[r2SCAN] ordered Mg₀.₄Hg₀.₆Te (I4̄m2, #119) (remark: without LO-TO splitting): highest optical phonon frequency at Γ = 272 cm^-1
[PBEsol] TiSn (P6₃/mmc, #194) (remark: without LO-TO splitting): highest optical phonon frequency at Γ = 280 cm^-1
[SevenNet-0 (machine-learned potential)] VTaCoSi₂ (I4̄m2, #119) (remark: without LO-TO splitting): highest optical phonon frequency at Γ = 646 cm^-1
[MACE-MPA-0 (machine-learned potential)] CsErO₂ (R3̄m, #166) (remark: without LO-TO splitting): highest optical phonon frequency at Γ = 444 cm^-1